formula; space group; case; theory; remark; result
near-interface B_C in SiO2/4H-SiC (polar faces); -; interface 1 (SiO2 on the silicon face, (0001), of 4H-SiC), 3.8 Å into the 4H-SiC; HSE06; "one site in one model; this method missed its lab check"; "transition level above valence band of 4H-SiC (+1/0) 0.00 eV; transition level above valence band of 4H-SiC (0/-1) 0.63 eV"
C-type Sc2O3; -; complex of magnesium incorporated on the scandium sublattice and nitrogen incorporated on the oxygen sublattice (Mg_Sc–N_O), charge 0, C1 symmetry, local vibrational mode: the only one; HSE06 at r²SCAN's lattice; its lab check passed, but had no case like this; harmonic wavenumber 806 cm-1
a-InGaZnO (In:Ga:Zn = 1:3:2); -; O atom (neighbours Ga at 1.83 Å (which has 4 O), Ga at 1.86 Å (4 O), Zn at 1.99 Å (4 O)), quenched structure 8, no defects, broadening of 1 eV, energy axis shifted so the ZnO peak matches experiment; r²SCAN with half a core hole; "such values missed their lab check; a learned potential made the glass"; "onset of the O K-edge absorption (where the cross-section reaches 0.25 Mb) 532.80 eV; centroid of the O K-edge absorption (over 528 to 548 eV) 539.31 eV; peak energy of the O K-edge absorption (1st of 3 peaks) 534.9 eV; peak energy of the O K-edge absorption (2nd of 3 peaks) 537.4 eV; peak energy of the O K-edge absorption (3rd of 3 peaks) 544.4 eV"
Ti2CN; No. 141; chlorine in an interstitial position (Cl_i), most stable, Cl-for-C kick-out, Cl surrounded by 6 Ti + 8 N + 1 C, host C relaxed off lattice sites, μ_Cl from HCl with loss of H2; r²SCAN; "not checked against measurements; the lowest interstitial has a host atom off its site, which may take a high barrier to reach; in the undisturbed crystal it would dissolve less, bind to vacancies much more strongly and perhaps move faster; the small cell strains the interstitial, raising its energy"; "solution energy (without zero-point energy) 7.61 eV; solution energy (with zero-point energy) 7.63 eV"